Calculated properties

At the PBEsol ΔSCF on r²SCAN+rVV10 geometries level, a C atom (in C7H19HfN2O; bonded to 3 H and N; 3.1 Å above the adsorbate-free surface's top heavy atom) of the adsorbed product of the step O-Hf(NEtMe)3* + MeOH → O-Hf(NEtMe)2(OMe)* + HNEtMe (earlier: Hf(NEtMe)4 binds at O-H and loses NEtMe as HNEtMe) on α-cristobalite SiO2(101) with 4.9 single silanols per nm² (coverage 0.61 per nm²) (remark: not checked against measurements; the product may have lower forms) shows a core-level C 1s binding-energy shift relative to C bonded to 3 H and N in gaseous Hf(NEtMe)4, a mean over 4 such atoms of 0.30 eV.
According to PBEsol ΔSCF on r²SCAN+rVV10 geometries, a C atom (bonded to H and 2 C; one of 3 alike) of intact adsorbed pyridine on hydroxylated monoclinic HfO2(001), with 7.6 bridging OH per nm² (coverage 0.95 per nm²) (remark: not checked against measurements) has a core-level C 1s binding-energy shift relative to C bonded to H and 2 C in gaseous pyridine, a mean over 3 such atoms of -0.19 eV.